First-principles data

AlIn3Si2S2 (C2)
functional: revTPSS
remark: doubtful: it includes the strain energy of another functional's geometry
formation energy per atom: -0.16 eV per atom

TiSnO (P3m1)
functional: r2SCAN+rVV10
formation energy per atom: -1.62 eV per atom

YHfAl (P4/nmm)
functional: MACE-MPA-0 (machine-learned potential)
formation energy per atom: -0.25 eV per atom

K2AlH5 (P4/mmm)
functional: GGA-PBEsol
formation energy per atom: -0.26 eV per atom

Ca2SnGeAs4 (I-4)
functional: PET-MAD-S 1.6 (machine-learned potential)
formation energy per atom: -0.60 eV per atom

HfRu2P2 (I4/mmm)
functional: r2SCAN+rVV10
remark: doubtful: it includes the strain energy of another functional's geometry
formation energy per atom: -0.85 eV per atom

Ca2CdBr6 (C2/m)
functional: HSE06+D3(BJ)
formation energy per atom: -2.03 eV per atom

Fr2Tl3InCl6 (Amm2)
functional: PET-MAD-S 1.6 (machine-learned potential)
formation energy per atom: -1.46 eV per atom